{"formula": "Sc3Cu2Ga", "sg": "P-3m1", "xc": "r2SCAN", "current spin polarisation (positive for majority spin) [%]": 0.00, "smallest principal value of the plasma frequency tensor [eV]": 3.55, "ħω_p (largest principal component) [eV]": 3.76, "resistivity scaling figure of merit ρ_0 × λ [10⁻¹⁶ Ω m²]": 14.0, "resistivity–mean free path product along the most favorable axis [10⁻¹⁶ Ω m²]": 13.6, "ρ × λ (worst-case axis) [10⁻¹⁶ Ω m²]": 14.8}
{"formula": "Hf3GeC2", "sg": "P6_3/mmc", "xc": "r2SCAN", "current spin polarisation (positive for majority spin) [%]": 0.00, "smallest principal value of the plasma frequency tensor [eV]": 4.45, "ħω_p (largest principal component) [eV]": 5.15, "resistivity scaling figure of merit ρ_0 × λ [10⁻¹⁶ Ω m²]": 15.8, "resistivity–mean free path product along the most favorable axis [10⁻¹⁶ Ω m²]": 14.9, "ρ × λ (worst-case axis) [10⁻¹⁶ Ω m²]": 18.1}
{"formula": "Sr3Pd2", "sg": "I4/mmm", "xc": "r²SCAN+rVV10", "current spin polarisation (positive for majority spin) [%]": 0.00, "rms group velocity of electrons at the Fermi energy [10⁵ m/s]": 5.06, "smallest principal value of the plasma frequency tensor [eV]": 3.12, "resistivity scaling figure of merit ρ_0 × λ [10⁻¹⁶ Ω m²]": 28.2, "resistivity–mean free path product along the most favorable axis [10⁻¹⁶ Ω m²]": 27.8, "ρ × λ (worst-case axis) [10⁻¹⁶ Ω m²]": 29.0}
{"formula": "TaCo2Al5", "sg": "I4/mmm", "xc": "r2SCAN", "current spin polarisation (positive for majority spin) [%]": 0.00, "smallest principal value of the plasma frequency tensor [eV]": 1.74, "ħω_p (largest principal component) [eV]": 2.00, "resistivity scaling figure of merit ρ_0 × λ [10⁻¹⁶ Ω m²]": 57.3, "resistivity–mean free path product along the most favorable axis [10⁻¹⁶ Ω m²]": 44.5, "ρ × λ (worst-case axis) [10⁻¹⁶ Ω m²]": 66.9}
{"formula": "Mo2B3", "sg": "Cmcm", "xc": "r2SCAN", "current spin polarisation (positive for majority spin) [%]": 0.00, "smallest principal value of the plasma frequency tensor [eV]": 3.97, "ħω_p (largest principal component) [eV]": 6.71, "resistivity scaling figure of merit ρ_0 × λ [10⁻¹⁶ Ω m²]": 8.8, "resistivity–mean free path product along the most favorable axis [10⁻¹⁶ Ω m²]": 6.6, "ρ × λ (worst-case axis) [10⁻¹⁶ Ω m²]": 17.2}
{"formula": "Zr3NbC4", "sg": "R-3m", "xc": "r2SCAN", "current spin polarisation (positive for majority spin) [%]": 0.00, "smallest principal value of the plasma frequency tensor [eV]": 3.84, "ħω_p (largest principal component) [eV]": 4.21, "resistivity scaling figure of merit ρ_0 × λ [10⁻¹⁶ Ω m²]": 17.2, "resistivity–mean free path product along the most favorable axis [10⁻¹⁶ Ω m²]": 16.3, "ρ × λ (worst-case axis) [10⁻¹⁶ Ω m²]": 19.3}
{"formula": "Cu5GeP", "sg": "P4/mmm", "xc": "r2SCAN", "current spin polarisation (positive for majority spin) [%]": 0.00, "smallest principal value of the plasma frequency tensor [eV]": 5.56, "ħω_p (largest principal component) [eV]": 6.26, "resistivity scaling figure of merit ρ_0 × λ [10⁻¹⁶ Ω m²]": 11.6, "resistivity–mean free path product along the most favorable axis [10⁻¹⁶ Ω m²]": 11.0, "ρ × λ (worst-case axis) [10⁻¹⁶ Ω m²]": 13.1}
{"formula": "BaGe5", "sg": "Imma", "xc": "r2SCAN", "current spin polarisation (positive for majority spin) [%]": 0.00, "smallest principal value of the plasma frequency tensor [eV]": 1.81, "ħω_p (largest principal component) [eV]": 7.73, "resistivity scaling figure of merit ρ_0 × λ [10⁻¹⁶ Ω m²]": 21.8, "resistivity–mean free path product along the most favorable axis [10⁻¹⁶ Ω m²]": 9.0, "ρ × λ (worst-case axis) [10⁻¹⁶ Ω m²]": 109.9}
{"formula": "Ti3MoC4", "sg": "R-3m", "xc": "r2SCAN", "current spin polarisation (positive for majority spin) [%]": 0.00, "smallest principal value of the plasma frequency tensor [eV]": 3.89, "ħω_p (largest principal component) [eV]": 4.06, "resistivity scaling figure of merit ρ_0 × λ [10⁻¹⁶ Ω m²]": 16.6, "resistivity–mean free path product along the most favorable axis [10⁻¹⁶ Ω m²]": 15.7, "ρ × λ (worst-case axis) [10⁻¹⁶ Ω m²]": 18.7}
{"formula": "TiMo2C2", "sg": "C2/c", "xc": "r2SCAN", "current spin polarisation (positive for majority spin) [%]": 0.00, "smallest principal value of the plasma frequency tensor [eV]": 3.34, "ħω_p (largest principal component) [eV]": 4.23, "resistivity scaling figure of merit ρ_0 × λ [10⁻¹⁶ Ω m²]": 14.2, "resistivity–mean free path product along the most favorable axis [10⁻¹⁶ Ω m²]": 12.1, "ρ × λ (worst-case axis) [10⁻¹⁶ Ω m²]": 16.2}
{"formula": "Ta3Nb7", "sg": "C2/m", "xc": "r2SCAN", "current spin polarisation (positive for majority spin) [%]": 0.00, "smallest principal value of the plasma frequency tensor [eV]": 7.09, "ħω_p (largest principal component) [eV]": 7.20, "resistivity scaling figure of merit ρ_0 × λ [10⁻¹⁶ Ω m²]": 5.3, "resistivity–mean free path product along the most favorable axis [10⁻¹⁶ Ω m²]": 5.2, "ρ × λ (worst-case axis) [10⁻¹⁶ Ω m²]": 5.4}
{"formula": "AlB2-type NbB2", "sg": "P6/mmm", "xc": "r2SCAN", "current spin polarisation (positive for majority spin) [%]": 0.00, "smallest principal value of the plasma frequency tensor [eV]": 8.59, "ħω_p (largest principal component) [eV]": 8.88, "resistivity scaling figure of merit ρ_0 × λ [10⁻¹⁶ Ω m²]": 6.1, "resistivity–mean free path product along the most favorable axis [10⁻¹⁶ Ω m²]": 5.9, "ρ × λ (worst-case axis) [10⁻¹⁶ Ω m²]": 6.2}
{"formula": "Ba2In2Bi3", "sg": "Cmcm", "xc": "r2SCAN", "current spin polarisation (positive for majority spin) [%]": 0.00, "smallest principal value of the plasma frequency tensor [eV]": 1.74, "ħω_p (largest principal component) [eV]": 2.77, "resistivity scaling figure of merit ρ_0 × λ [10⁻¹⁶ Ω m²]": 41.1, "resistivity–mean free path product along the most favorable axis [10⁻¹⁶ Ω m²]": 30.1, "ρ × λ (worst-case axis) [10⁻¹⁶ Ω m²]": 65.1}
{"formula": "HfGe", "sg": "Pnma", "xc": "r2SCAN", "current spin polarisation (positive for majority spin) [%]": 0.00, "smallest principal value of the plasma frequency tensor [eV]": 2.44, "ħω_p (largest principal component) [eV]": 2.66, "resistivity scaling figure of merit ρ_0 × λ [10⁻¹⁶ Ω m²]": 41.4, "resistivity–mean free path product along the most favorable axis [10⁻¹⁶ Ω m²]": 38.4, "ρ × λ (worst-case axis) [10⁻¹⁶ Ω m²]": 45.5}
{"formula": "half-Heusler MgPdSb", "sg": "F-43m", "xc": "r2SCAN", "current spin polarisation (positive for majority spin) [%]": 0.00, "smallest principal value of the plasma frequency tensor [eV]": 6.33, "ħω_p (largest principal component) [eV]": 6.33, "resistivity scaling figure of merit ρ_0 × λ [10⁻¹⁶ Ω m²]": 11.4, "resistivity–mean free path product along the most favorable axis [10⁻¹⁶ Ω m²]": 11.4, "ρ × λ (worst-case axis) [10⁻¹⁶ Ω m²]": 11.4}
{"formula": "Ir4Si5", "sg": "P2_1/m", "xc": "r2SCAN", "current spin polarisation (positive for majority spin) [%]": 0.00, "smallest principal value of the plasma frequency tensor [eV]": 2.10, "ħω_p (largest principal component) [eV]": 5.06, "resistivity scaling figure of merit ρ_0 × λ [10⁻¹⁶ Ω m²]": 29.1, "resistivity–mean free path product along the most favorable axis [10⁻¹⁶ Ω m²]": 14.6, "ρ × λ (worst-case axis) [10⁻¹⁶ Ω m²]": 74.9}
{"formula": "Ti4Al3", "sg": "P6/mmm", "xc": "r2SCAN", "current spin polarisation (positive for majority spin) [%]": 0.00, "smallest principal value of the plasma frequency tensor [eV]": 3.01, "ħω_p (largest principal component) [eV]": 4.42, "resistivity scaling figure of merit ρ_0 × λ [10⁻¹⁶ Ω m²]": 16.6, "resistivity–mean free path product along the most favorable axis [10⁻¹⁶ Ω m²]": 11.6, "ρ × λ (worst-case axis) [10⁻¹⁶ Ω m²]": 21.1}
{"formula": "Ba5SbTe2I2", "sg": "C2/m", "xc": "r²SCAN+rVV10", "current spin polarisation (positive for majority spin) [%]": 0.00, "rms group velocity of electrons at the Fermi energy [10⁵ m/s]": 5.51, "smallest principal value of the plasma frequency tensor [eV]": 2.18, "resistivity scaling figure of merit ρ_0 × λ [10⁻¹⁶ Ω m²]": 52.1, "resistivity–mean free path product along the most favorable axis [10⁻¹⁶ Ω m²]": 46.0, "ρ × λ (worst-case axis) [10⁻¹⁶ Ω m²]": 58.1}
{"formula": "Zr3Nb2Ge3", "sg": "P63/mcm", "xc": "r2SCAN", "current spin polarisation (positive for majority spin) [%]": 0.00, "smallest principal value of the plasma frequency tensor [eV]": 2.04, "ħω_p (largest principal component) [eV]": 3.46, "resistivity scaling figure of merit ρ_0 × λ [10⁻¹⁶ Ω m²]": 24.1, "resistivity–mean free path product along the most favorable axis [10⁻¹⁶ Ω m²]": 17.0, "ρ × λ (worst-case axis) [10⁻¹⁶ Ω m²]": 30.4}
{"formula": "Ti2AlSi3", "sg": "Amm2", "xc": "r2SCAN", "current spin polarisation (positive for majority spin) [%]": 0.00, "smallest principal value of the plasma frequency tensor [eV]": 2.61, "ħω_p (largest principal component) [eV]": 4.20, "resistivity scaling figure of merit ρ_0 × λ [10⁻¹⁶ Ω m²]": 22.2, "resistivity–mean free path product along the most favorable axis [10⁻¹⁶ Ω m²]": 15.2, "ρ × λ (worst-case axis) [10⁻¹⁶ Ω m²]": 30.6}
{"formula": "Sc2GeS", "sg": "R-3m", "xc": "r2SCAN", "current spin polarisation (positive for majority spin) [%]": 0.00, "smallest principal value of the plasma frequency tensor [eV]": 2.55, "ħω_p (largest principal component) [eV]": 3.09, "resistivity scaling figure of merit ρ_0 × λ [10⁻¹⁶ Ω m²]": 33.9, "resistivity–mean free path product along the most favorable axis [10⁻¹⁶ Ω m²]": 30.5, "ρ × λ (worst-case axis) [10⁻¹⁶ Ω m²]": 43.7}
{"formula": "MgRhP", "sg": "P2_13", "xc": "r2SCAN", "current spin polarisation (positive for majority spin) [%]": 0.00, "smallest principal value of the plasma frequency tensor [eV]": 2.87, "ħω_p (largest principal component) [eV]": 2.87, "resistivity scaling figure of merit ρ_0 × λ [10⁻¹⁶ Ω m²]": 29.3, "resistivity–mean free path product along the most favorable axis [10⁻¹⁶ Ω m²]": 29.3, "ρ × λ (worst-case axis) [10⁻¹⁶ Ω m²]": 29.3}
{"formula": "cubic perovskite BaNbO3", "xc": "r2SCAN", "current spin polarisation (positive for majority spin) [%]": 0.00, "smallest principal value of the plasma frequency tensor [eV]": 4.69, "ħω_p (largest principal component) [eV]": 4.69, "resistivity scaling figure of merit ρ_0 × λ [10⁻¹⁶ Ω m²]": 15.2, "resistivity–mean free path product along the most favorable axis [10⁻¹⁶ Ω m²]": 15.2, "ρ × λ (worst-case axis) [10⁻¹⁶ Ω m²]": 15.2}
{"formula": "Ta3SiN4", "sg": "Pm-3m", "xc": "r2SCAN", "current spin polarisation (positive for majority spin) [%]": 0.00, "smallest principal value of the plasma frequency tensor [eV]": 8.95, "ħω_p (largest principal component) [eV]": 8.95, "resistivity scaling figure of merit ρ_0 × λ [10⁻¹⁶ Ω m²]": 6.0, "resistivity–mean free path product along the most favorable axis [10⁻¹⁶ Ω m²]": 6.0, "ρ × λ (worst-case axis) [10⁻¹⁶ Ω m²]": 6.0}
{"formula": "L12 NbRu3", "xc": "r2SCAN", "current spin polarisation (positive for majority spin) [%]": 0.00, "smallest principal value of the plasma frequency tensor [eV]": 7.86, "ħω_p (largest principal component) [eV]": 7.86, "resistivity scaling figure of merit ρ_0 × λ [10⁻¹⁶ Ω m²]": 4.9, "resistivity–mean free path product along the most favorable axis [10⁻¹⁶ Ω m²]": 4.9, "ρ × λ (worst-case axis) [10⁻¹⁶ Ω m²]": 4.9}
{"formula": "Rh2SnSi", "sg": "Pmmn", "xc": "r2SCAN", "current spin polarisation (positive for majority spin) [%]": 0.00, "smallest principal value of the plasma frequency tensor [eV]": 4.12, "ħω_p (largest principal component) [eV]": 6.21, "resistivity scaling figure of merit ρ_0 × λ [10⁻¹⁶ Ω m²]": 14.0, "resistivity–mean free path product along the most favorable axis [10⁻¹⁶ Ω m²]": 11.1, "ρ × λ (worst-case axis) [10⁻¹⁶ Ω m²]": 22.6}
{"formula": "MnP-type zirconium monotelluride", "xc": "r²SCAN+rVV10", "current spin polarisation (positive for majority spin) [%]": 0.00, "rms group velocity of electrons at the Fermi energy [10⁵ m/s]": 3.08, "smallest principal value of the plasma frequency tensor [eV]": 1.69, "resistivity scaling figure of merit ρ_0 × λ [10⁻¹⁶ Ω m²]": 41.4, "resistivity–mean free path product along the most favorable axis [10⁻¹⁶ Ω m²]": 31.7, "ρ × λ (worst-case axis) [10⁻¹⁶ Ω m²]": 55.5}
{"formula": "YPt2In", "sg": "P63/mmc", "xc": "r2SCAN", "current spin polarisation (positive for majority spin) [%]": 0.00, "smallest principal value of the plasma frequency tensor [eV]": 4.29, "ħω_p (largest principal component) [eV]": 5.05, "resistivity scaling figure of merit ρ_0 × λ [10⁻¹⁶ Ω m²]": 13.4, "resistivity–mean free path product along the most favorable axis [10⁻¹⁶ Ω m²]": 12.2, "ρ × λ (worst-case axis) [10⁻¹⁶ Ω m²]": 16.8}
{"formula": "Mg2Pd", "sg": "Fd-3m", "xc": "r²SCAN+rVV10", "current spin polarisation (positive for majority spin) [%]": 0.00, "rms group velocity of electrons at the Fermi energy [10⁵ m/s]": 5.87, "smallest principal value of the plasma frequency tensor [eV]": 4.32, "resistivity scaling figure of merit ρ_0 × λ [10⁻¹⁶ Ω m²]": 17.0, "resistivity–mean free path product along the most favorable axis [10⁻¹⁶ Ω m²]": 17.0, "ρ × λ (worst-case axis) [10⁻¹⁶ Ω m²]": 17.0}
{"formula": "Ti4NbIn3", "sg": "I4/mmm", "xc": "r2SCAN", "current spin polarisation (positive for majority spin) [%]": 0.00, "smallest principal value of the plasma frequency tensor [eV]": 1.48, "ħω_p (largest principal component) [eV]": 2.15, "resistivity scaling figure of merit ρ_0 × λ [10⁻¹⁶ Ω m²]": 31.3, "resistivity–mean free path product along the most favorable axis [10⁻¹⁶ Ω m²]": 26.1, "ρ × λ (worst-case axis) [10⁻¹⁶ Ω m²]": 51.8}
{"formula": "BaBi2", "sg": "P21/m", "xc": "r²SCAN+rVV10", "current spin polarisation (positive for majority spin) [%]": 0.00, "rms group velocity of electrons at the Fermi energy [10⁵ m/s]": 4.90, "smallest principal value of the plasma frequency tensor [eV]": 0.85, "resistivity scaling figure of merit ρ_0 × λ [10⁻¹⁶ Ω m²]": 125.9, "resistivity–mean free path product along the most favorable axis [10⁻¹⁶ Ω m²]": 79.9, "ρ × λ (worst-case axis) [10⁻¹⁶ Ω m²]": 274.3}
{"formula": "LaNiSi2", "sg": "Cmcm", "xc": "r2SCAN", "current spin polarisation (positive for majority spin) [%]": 0.00, "smallest principal value of the plasma frequency tensor [eV]": 3.29, "ħω_p (largest principal component) [eV]": 4.91, "resistivity scaling figure of merit ρ_0 × λ [10⁻¹⁶ Ω m²]": 15.5, "resistivity–mean free path product along the most favorable axis [10⁻¹⁶ Ω m²]": 11.9, "ρ × λ (worst-case axis) [10⁻¹⁶ Ω m²]": 24.4}